First-principles data

rhombohedral Ba<sub>8</sub>InN<sub>4</sub> (space group R-3m, rhombohedral) was studied in PET-OMat-S (machine-learned potential), where its C<sub>44</sub> equals 3.47 GPa, its Poisson's ratio (Voigt–Reuss–Hill average) equals 0.322, its longitudinal wave speed c<sub>L</sub> in a polycrystal equals 2.377 km/s, its polycrystalline transverse sound velocity equals 1.218 km/s and its Debye temperature (elastic) equals 121.0 K.
Within r²SCAN, tetragonal La<sub>2</sub>NAs (space group P4/mmm, tetragonal) is found to have a C<sub>44</sub> of 45.77 GPa, a Poisson's ratio (Voigt–Reuss–Hill average) of 0.238, a longitudinal wave speed c<sub>L</sub> in a polycrystal of 5.088 km/s, a polycrystalline transverse sound velocity of 2.984 km/s and a Debye temperature (elastic) of 338.3 K.
Within MACE-MPA-0 (machine-learned potential), rhombohedral LiBiO<sub>3</sub> (lithium bismuthate) (space group R3c, rhombohedral) is found to have a C<sub>44</sub> of 53.46 GPa, a Poisson's ratio (Voigt–Reuss–Hill average) of 0.241, a longitudinal wave speed c<sub>L</sub> in a polycrystal of 4.513 km/s, a polycrystalline transverse sound velocity of 2.636 km/s and a Debye temperature (elastic) of 379.1 K.
tetragonal Fe<sub>2</sub>SnSi (space group P4/mmm, tetragonal) was studied in MACE-MPA-0 (machine-learned potential), where its C<sub>44</sub> equals 64.93 GPa, its Poisson's ratio (Voigt–Reuss–Hill average) equals 0.288, its longitudinal wave speed c<sub>L</sub> in a polycrystal equals 4.788 km/s, its polycrystalline transverse sound velocity equals 2.611 km/s and its Debye temperature (elastic) equals 371.7 K.
Within HSE, CsCl-type TiRu is found to have a C<sub>44</sub> of 107.8 GPa, a Poisson's ratio (Voigt–Reuss–Hill average) of 0.265, a longitudinal wave speed c<sub>L</sub> in a polycrystal of 6.982 km/s, a polycrystalline transverse sound velocity of 3.949 km/s and a Debye temperature (elastic) of 539.2 K.
Within MACE-MPA-0+D3(BJ) (machine-learned potential), trigonal In<sub>2</sub>Al<sub>4</sub>As<sub>5</sub>Sb (space group P3m1, trigonal) is found to have a C<sub>44</sub> of 23.15 GPa, a Poisson's ratio (Voigt–Reuss–Hill average) of 0.321, an empirically estimated Vickers hardness of 4.182 GPa, a longitudinal wave speed c<sub>L</sub> in a polycrystal of 4.822 km/s, a polycrystalline transverse sound velocity of 2.476 km/s and a Debye temperature (elastic) of 280.3 K.
Within SevenNet-l3i5 (machine-learned potential), NbZrInC (space group P-3m1) is found to have a C<sub>44</sub> of 50.06 GPa, a Poisson's ratio (Voigt–Reuss–Hill average) of 0.309, a longitudinal wave speed c<sub>L</sub> in a polycrystal of 5.129 km/s, a polycrystalline transverse sound velocity of 2.695 km/s and a Debye temperature (elastic) of 346.3 K.
Ni3RhPt4 (space group I4/mmm) was studied in SevenNet-l3i5 (machine-learned potential), where its C<sub>44</sub> equals 111.5 GPa, its Poisson's ratio (Voigt–Reuss–Hill average) equals 0.344, its longitudinal wave speed c<sub>L</sub> in a polycrystal equals 4.638 km/s, its polycrystalline transverse sound velocity equals 2.260 km/s and its Debye temperature (elastic) equals 314.9 K.
tetragonal Mg<sub>2</sub>Co<sub>2</sub>Sn (space group P4/mbm, tetragonal) was studied in SevenNet-l3i5 (machine-learned potential), where its C<sub>44</sub> equals 35.65 GPa, its Poisson's ratio (Voigt–Reuss–Hill average) equals 0.366, its longitudinal wave speed c<sub>L</sub> in a polycrystal equals 4.316 km/s, its polycrystalline transverse sound velocity equals 1.984 km/s and its Debye temperature (elastic) equals 261.7 K.
RbLi2BiCl6 (space group R-3) was studied in SevenNet-l3i5 (machine-learned potential), where its C<sub>44</sub> equals 4.59 GPa, its Poisson's ratio (Voigt–Reuss–Hill average) equals 0.299, its longitudinal wave speed c<sub>L</sub> in a polycrystal equals 2.839 km/s, its polycrystalline transverse sound velocity equals 1.519 km/s and its Debye temperature (elastic) equals 160.7 K.
Within GGA-PBEsol, Ni7Mg (space group Fm-3m) is found to have a C<sub>44</sub> of 130.6 GPa, a largest single-site spin moment (m<sub>max</sub>) of 0.440 μB, a Poisson's ratio (Voigt–Reuss–Hill average) of 0.301, a longitudinal wave speed c<sub>L</sub> in a polycrystal of 6.074 km/s, a polycrystalline transverse sound velocity of 3.243 km/s and a Debye temperature (elastic) of 486.6 K.
Within PET-OMat-S (machine-learned potential), TiPdNiAl (space group P-6m2) is found to have a C<sub>44</sub> of 34.38 GPa, a Poisson's ratio (Voigt–Reuss–Hill average) of 0.348, a longitudinal wave speed c<sub>L</sub> in a polycrystal of 5.640 km/s, a polycrystalline transverse sound velocity of 2.721 km/s and a Debye temperature (elastic) of 371.5 K.
Within SevenNet-0 (machine-learned potential), NbRh2Co (space group P4/mmm) is found to have a C<sub>44</sub> of 66.65 GPa, a Poisson's ratio (Voigt–Reuss–Hill average) of 0.385, a longitudinal wave speed c<sub>L</sub> in a polycrystal of 5.649 km/s, a polycrystalline transverse sound velocity of 2.445 km/s and a Debye temperature (elastic) of 340.4 K.
tetragonal PtPd<sub>2</sub>In (space group P4/mmm, tetragonal) was studied in PET-OMat-S (machine-learned potential), where its C<sub>44</sub> equals 68.03 GPa, its Poisson's ratio (Voigt–Reuss–Hill average) equals 0.373, its longitudinal wave speed c<sub>L</sub> in a polycrystal equals 4.028 km/s, its polycrystalline transverse sound velocity equals 1.815 km/s and its Debye temperature (elastic) equals 239.5 K.
tetragonal Co<sub>3</sub>Ni<sub>2</sub> (space group P4/mmm, tetragonal) was studied in MEAM (force field), where its C<sub>44</sub> equals 119.0 GPa, its Poisson's ratio (Voigt–Reuss–Hill average) equals 0.302, its longitudinal wave speed c<sub>L</sub> in a polycrystal equals 6.079 km/s, its polycrystalline transverse sound velocity equals 3.236 km/s and its Debye temperature (elastic) equals 483.7 K.
Within SevenNet-l3i5 (machine-learned potential), BiHfSr₂O₆ (space group No. 146) is found to have a C<sub>44</sub> of 62.38 GPa, a Poisson's ratio (Voigt–Reuss–Hill average) of 0.296, a longitudinal wave speed c<sub>L</sub> in a polycrystal of 5.252 km/s, a polycrystalline transverse sound velocity of 2.825 km/s and a Debye temperature (elastic) of 379.9 K.